Computed values

formula & theory & remark & result \\
\hline
Al(CH$_3$CH(CH$_2$)CH$_3$)2(a) + ZrCl$_4$(a) → Al(CH$_3$CH(CH$_2$)CH$_3$)2Cl(a) + ZrCl$_3$(a) on Al-terminated D023-ZrAl$_3$ (110) & rev-vdW-DF2 & further bonds break past the saddle & Zr-Cl distance in the transition state (breaking bond) 3.45 Å; Al-Cl distance in the transition state (forming bond) 3.52 Å; magnitude of the transition state's imaginary frequency (rigid slab) 75 cm-1; net Bader charge on the adsorbate in the transition state -2.09 e; zero-point correction to the forward barrier -0.01 eV \\
reaction ZrCpCl3* → ZrCpCl2* + Cl* on Si-terminated ZrSi2(021) (axes c < a < b) & rev-vdW-DF2 & the barrier may be too low, as DFT didn't follow the whole path & Zr-Cl distance in the transition state (breaking bond) 2.92 Å; magnitude of the transition state's imaginary frequency (rigid slab) 92 cm-1; net Bader charge on the adsorbate in the transition state -0.43 e; zero-point correction to the forward barrier -0.02 eV \\